{"compound": "P_Al substitutional defect at the Σ5 (310)[001] symmetric tilt GB in CuAl₂ (θ)", "system": "one solute atom per 0.91 nm²", "method": "r2SCAN", "remark": "not checked against measurements", "segregation energy from a substitutional site in bulk CuAl2 (negative if bound) (most stable site) [eV]": -0.51}